Computed values

## indium zinc oxide (amorphous, 1 In per 3 Zn), Zn atom (bonded to 4 O at 1.93 to 2.02 Å) (the higher in coupling of 2 such), defect-free, quenched sample 1
HSE06 on r2SCAN geometries results
remark: such values missed their lab check; a learned potential made the glass
quadrupole coupling C_Q of ⁶⁷Zn: 17.5 MHz

## amorphous InGaZnO4 of low density (5.53 g/cm³), Zn atom (bonded to 4 O; 3.55 Å from the defect) at interstitial H (charge +1; as a hydroxyl; nearest metals In at 2.6 Å, In at 2.7 Å, Zn at 2.8 Å, Zn at 3.0 Å and In at 3.1 Å)
HSE06 on r2SCAN geometries results
remark: such values missed their lab check; a learned potential made the glass
quadrupole coupling C_Q of ⁶⁷Zn: -20.3 MHz

## indium zinc oxide (amorphous, 1 In per 5 Zn), Zn atom (bonded to 4 O; 3.43 Å from the defect) (the lower in coupling of 2 such) at an O vacancy holding two H (charge 0; as two H on metals; the missing O was bonded to 3 In; nearest metals In at 2.0 Å, In at 2.3 Å, In at 2.8 Å, Zn at 3.5 Å and Zn at 3.6 Å)
HSE06 on r2SCAN geometries results
remark: such values missed their lab check; a learned potential made the glass
quadrupole coupling C_Q of ⁶⁷Zn: 30.3 MHz

## amorphous 1:3:2 indium-gallium-zinc oxide, Zn atom (neighbours O at 2.01, 2.01, 2.09, 2.10 and 2.21 Å; nearest metal Ga at 2.88 Å; 2.74 Å from the defect) at an O vacancy (charge +2; the missing O was bonded to 2 In and 1 Zn; nearest metals In at 2.2 Å, In at 2.5 Å, Zn at 2.7 Å, Ga at 3.4 Å and Ga at 3.5 Å)
HSE06 on r2SCAN geometries results
remark: such values missed their lab check; a learned potential made the glass; includes a lasting rearrangement of the glass
quadrupole coupling C_Q of ⁶⁷Zn: 29.7 MHz
field-gradient asymmetry η: 0.08

## amorphous In-Ga-Zn oxide (In:Ga:Zn = 2:1:2), Zn atom (bonded to 4 O; 2.88 Å from the defect) at an O vacancy (charge +2; the missing O was bonded to 2 In and 2 Zn; nearest metals Zn at 1.8 Å, In at 2.3 Å, Zn at 2.9 Å, In at 2.9 Å and Zn at 3.2 Å)
r2SCAN results
remark: such values missed their lab check; a learned potential made the glass
quadrupole coupling C_Q of ⁶⁷Zn: -14.1 MHz
field-gradient asymmetry η: 0.76

## amorphous 1:1:4 indium-gallium-zinc oxide, Zn atom (bonded to 4 O; 2.08 Å from the defect) at an O vacancy (charge +2; the missing O was bonded to 4 Zn; nearest metals Zn at 2.0 Å, Zn at 2.1 Å, Zn at 2.2 Å, Zn at 2.8 Å and Zn at 3.3 Å)
HSE06 on r2SCAN geometries results
remark: such values missed their lab check; a learned potential made the glass
quadrupole coupling C_Q of ⁶⁷Zn: 39.5 MHz

## amorphous 5:1:6 indium-gallium-zinc oxide, Zn atom (bonded to 4 O; 2.76 Å from the defect) at an O vacancy holding one H (charge +1; as H on metal; the missing O was bonded to 1 In, 1 Ga and 2 Zn; nearest metals Ga at 1.8 Å, Zn at 2.0 Å, In at 2.1 Å, Zn at 2.7 Å and Zn at 3.0 Å)
HSE06 on r2SCAN geometries results
remark: such values missed their lab check; a learned potential made the glass
quadrupole coupling C_Q of ⁶⁷Zn: 25.6 MHz

## gallium zinc oxide (amorphous, 1 Ga per 5 Zn), Zn atom (bonded to 4 O at 1.90 to 2.30 Å), defect-free, quenched sample 1
LAK on r2SCAN geometries results
remark: such values missed their lab check; a learned potential made the glass
quadrupole coupling C_Q of ⁶⁷Zn: 33.2 MHz

## gallium zinc oxide (amorphous, 1 Ga per 2 Zn), Zn atom (bonded to 4 O at 1.92 to 2.00 Å), defect-free, quenched sample 2
HSE06 on r2SCAN geometries results
remark: such values missed their lab check; a learned potential made the glass
quadrupole coupling C_Q of ⁶⁷Zn: 17.0 MHz

## amorphous 1:1:2 indium-gallium-zinc oxide, Zn atom (bonded to 4 O at 1.95 to 2.06 Å), defect-free, quenched sample 4
HSE06 on r2SCAN geometries results
remark: such values missed their lab check; a learned potential made the glass
quadrupole coupling C_Q of ⁶⁷Zn: -13.1 MHz

## amorphous 2:1:3 indium-gallium-zinc oxide, Zn atom (bonded to 4 O; 3.38 Å from the defect) at an O vacancy (charge +2; the missing O was bonded to 2 In, 1 Ga and 1 Zn; nearest metals In at 2.4 Å, In at 2.5 Å, Zn at 2.6 Å, Ga at 2.8 Å and Zn at 2.9 Å)
HSE06 on r2SCAN geometries results
remark: such values missed their lab check; a learned potential made the glass
quadrupole coupling C_Q of ⁶⁷Zn: 21.7 MHz

## amorphous In-Zn oxide (In:Zn = 1:2), Zn atom (bonded to 4 O at 1.93 to 2.09 Å), defect-free, quenched sample 1
HSE06 on r2SCAN geometries results
remark: such values missed their lab check; a learned potential made the glass
quadrupole coupling C_Q of ⁶⁷Zn: 22.6 MHz

## amorphous 1:3:6 indium-gallium-zinc oxide, Zn atom (bonded to 4 O at 1.93 to 2.02 Å), defect-free, quenched sample 4
LAK on r2SCAN geometries results
remark: such values missed their lab check; a learned potential made the glass
quadrupole coupling C_Q of ⁶⁷Zn: 20.3 MHz

## amorphous In-Ga-Zn oxide (In:Ga:Zn = 5:1:3), Zn atom (bonded to 4 O; 3.78 Å from the defect) at an O vacancy (charge +2; the missing O was bonded to 2 In and 1 Zn; nearest metals Zn at 2.2 Å, In at 2.3 Å, In at 2.7 Å, Zn at 3.2 Å and In at 3.3 Å)
HSE06 on r2SCAN geometries results
remark: such values missed their lab check; a learned potential made the glass
quadrupole coupling C_Q of ⁶⁷Zn: 21.2 MHz

## amorphous 3:1:2 indium-gallium-zinc oxide, Zn atom (bonded to 4 O; 3.19 Å from the defect) at interstitial H (charge -1; as a hydroxyl; nearest metals Zn at 2.3 Å, Ga at 2.4 Å, Zn at 2.7 Å, In at 2.8 Å and Ga at 2.8 Å)
r2SCAN results
remark: such values missed their lab check; a learned potential made the glass; it may ionize in a larger cell; metals trap two of the electrons, and in HSE06 such forms are almost never as stable as charge +1; includes a lasting rearrangement of the glass; the sign means little, as η is near 1
quadrupole coupling C_Q of ⁶⁷Zn: 20.6 MHz
field-gradient asymmetry η: 0.98

## indium zinc oxide (amorphous, 1 In per 1 Zn), Zn atom (bonded to 4 O; 3.79 Å from the defect) at an O vacancy (charge 0; the missing O was bonded to 2 In and 1 Zn; nearest metals In at 1.7 Å, Zn at 2.0 Å, In at 2.2 Å, In at 3.1 Å and Zn at 3.8 Å)
LAK on r2SCAN geometries results
remark: such values missed their lab check; a learned potential made the glass
quadrupole coupling C_Q of ⁶⁷Zn: 20.1 MHz

## amorphous 4:2:3 indium-gallium-zinc oxide, Zn atom (neighbours O at 1.94, 1.97 and 1.99 Å; H at 1.70 Å; nearest metal In at 2.97 Å; 1.7 Å from the defect) at an O vacancy holding one H (charge +1; as H on metal; the missing O was bonded to 1 In, 1 Ga and 2 Zn; nearest metals Zn at 1.8 Å, Zn at 2.1 Å, In at 2.5 Å, Ga at 2.9 Å and Zn at 3.4 Å)
r2SCAN results
remark: such values missed their lab check; a learned potential made the glass
quadrupole coupling C_Q of ⁶⁷Zn: 16.7 MHz
field-gradient asymmetry η: 0.15

## amorphous In-Ga-Zn oxide (In:Ga:Zn = 2:1:1), Zn atom (bonded to 4 O; 3.83 Å from the defect) at interstitial H (charge +1; as a hydroxyl; nearest metals Ga at 2.5 Å, Zn at 2.6 Å, In at 2.7 Å, Zn at 2.8 Å and In at 3.0 Å)
HSE06 on r2SCAN geometries results
remark: such values missed their lab check; a learned potential made the glass; includes a lasting rearrangement of the glass
quadrupole coupling C_Q of ⁶⁷Zn: -15.5 MHz